Calculations on TiVO4 in P21/m (uniaxial [010] strain of -3%) with PBEsol yield a lattice constant a of 5.725 Å, a lattice constant b of 3.559 Å, a lattice constant c of 9.193 Å, a density of 2.888 g/cm³, a mean distance to the nearest neighbour of 1.778 Å and a shortest distance from O to its first shell of neighbours of 1.691 Å.